Simulation summary

Task: estimate the ωB97M-V//ωB97X-D3(BJ) result for the gas-phase dissociation SnMe3(NH2)⁺ → SnMe2(NH2)⁺ + CH3 (remark: not checked against measurements).
Answer: reaction energy for dissociation at 0 K 0.88 eV

Task: estimate the ωB97M-V//ωB97X-D3(BJ) result for the gas-phase dissociation ICl2⁻ → ICl + Cl⁻ (remark: not checked against measurements).
Answer: reaction energy for dissociation at 0 K 1.72 eV

Task: estimate the ωB97M-V//ωB97X-D3(BJ) result for the reaction SbCl2⁺(g) → SbCl⁺(g) + Cl(g) (remark: not checked against measurements).
Answer: reaction energy for dissociation at 0 K 3.24 eV

Task: estimate the ωB97M-V//ωB97X-D3(BJ) result for the dissociation of gaseous CF2BrCF2Br⁺ into CF2BrCF2 and Br⁺ (parent molecule: 1,2-dibromotetrafluoroethane) (remark: not checked against measurements).
Answer: reaction energy for dissociation at 0 K 4.00 eV